DFT results

Calculations on monoclinic HfOsSi [P21/m, No. 11] with r²SCAN yield a formation energy from the elements of -0.83 eV per atom.

Calculations on tetragonal LaYV2O8 [I-4m2, No. 119] with r²SCAN yield a density of 4.44 g/cm3, an energy above the lowest-energy combination of other phases of 18 meV atom⁻¹ and an atomization energy per atom of 6.62 eV per atom.

Calculations on rhombohedral Ba3(BO3)P [R3m, No. 160] with r²SCAN+rVV10 yield a magnetization M of 0.00 μ_B/atom.

With vdW-DF-cx, we obtain for tetragonal Cu3NbSe4 [P-42m, No. 111] a volume per atom of 21.1 Å^3/atom.

Calculations on tetragonal SrNi2O2 [I41/amd, No. 141] with r²SCAN yield a maximum local magnetic moment of 0.89 μB, a μ0M of 0.32 T, an abs(P(EF)) of 100 % and a lowest energy among non-FM spin configurations, referenced to FM of 74 meV per magnetic atom.

Calculations on rhombohedral NiCoF6 [R-3, No. 148] with HSE yield a magnetization M of 0.38 μ_B/atom.

With r²SCAN+U, we obtain for monoclinic K2NbVCl6 [C2/m, No. 12] a density of 2.79 g/cm3 and an energy above the lowest-energy combination of other phases of 91 meV atom⁻¹.

With GGA-PBE, we obtain for K6Te5 [R-3] a formation energy from the elements of -0.89 eV per atom.

Calculations on Na3P2S6Cl [P1] with HSE yield a computed band gap of 3.56 eV.

With r²SCAN, we obtain for Ni5Be3 [P4/mmm] (remark: the magnetic order is undecided) a maximum local magnetic moment of 0.61 μB, a μ0M of 0.17 T, an abs(P(EF)) of 57 % and a lowest energy among non-FM spin configurations, referenced to FM of -1 meV per magnetic atom.

With a test of r²SCAN's magnetic order (no splitting calculated), we obtain for orthorhombic KCr2H7 [Amm2, No. 38] a mean altermagnetic spin-splitting energy calculated with the HSE06 hybrid functional of 0.000 eV.

Calculations on tetragonal TlTaO4 [I41md, No. 109] with r²SCAN+rVV10 yield a density of 9.66 g/cm3 and an atomization energy per atom of 5.81 eV per atom.